compound, symmetry, case, theory, remark, γ_surf [J m-2]
orthorhombic Mn6B5C (001), "Amm2, No. 38", -, DFT (r2SCAN), -, 2.15
Na5Mg10In4GaTe20, Pmn21, (010) surface, r2SCAN+rVV10, -, 0.36
Ruddlesden-Popper rubidium tetrachlorocadmate (112), -, -, r2SCAN+rVV10, -, 0.30
monoclinic MoMg2O5 (201), "C2/m, No. 12", -, DFT (r2SCAN), -, 0.56
hexagonal SnTaZr2ScC3 (10-12), "P63mc, No. 186", -, DFT (r2SCAN), -, 2.01
rhombohedral WTiC2 (01-15), "R3m, No. 160", -, DFT (r2SCAN), -, 2.96
SnGe25Si14, P-4, (001) surface, DFT (r2SCAN), may be polar, 1.39
triclinic Sc4La4PS10Cl (001), "P1, No. 1", -, DFT (r2SCAN), -, 0.75